HSE06 run on LaHfSbO6 [P312] finished: calculated bandgap = 5.3 eV